Computed values

A C atom (in C4F5; bonded to 2 F and 2 C) of reacted octafluorocyclobutane (split into C4F5 (on N and Si) and 3 × F (on Si)) on bare β-Si3N4(0001) (coverage 0.67 per nm²) was studied in HSE06 ΔSCF on r2SCAN+rVV10 geometries (remark: not checked against measurements; the surface is metastable, as it has a lower form; other products may be lower; less sure, as electrons probably drifted into a level that the hole pulls down), where its core-level C 1s binding-energy shift (relative to C bonded to 2 F and 2 C in gaseous C4F8) equals -1.47 eV.